DFT results

Q: What does PBEsol+SOC give for MnHgCl2 [C2/m]?
A: The maximum local spin moment is 4.371 μB and the maximum absolute site-resolved orbital moment m_orb is 0.003 μB.

Task: estimate the r2SCANh result for MoCs2F5 [P4/mmm] (+0.75% biaxial strain in the (001) plane) (remark: not the ground state).
Answer: maximum local spin moment 2.576 μB

Q: What does WC give for CrRbS2 [R3m]?
A: The maximum local spin moment is 2.967 μB.

Task: estimate the LDA+U result for ScGdO3 [Pnma].
Answer: maximum local spin moment 6.862 μB

Task: estimate the mBEEF result for Ni2As2O7 [C2/m] (at 15 GPa).
Answer: maximum local spin moment 1.701 μB

Task: estimate the HSE result for PtPd2MnO6 [Cmmm] (-0.75% biaxial strain in the (001) plane).
Answer: maximum local spin moment 4.439 μB, E_strained − E_unstrained 1.683 meV/atom and mean in-plane stress σ∥ (positive = tensile) -3.274 GPa

Task: estimate the rSCAN result for VHfSi2O7 [C2].
Answer: maximum local spin moment 2.638 μB

Task: estimate the optB88-vdW result for MnSiO3 [R-3].
Answer: maximum local spin moment 4.345 μB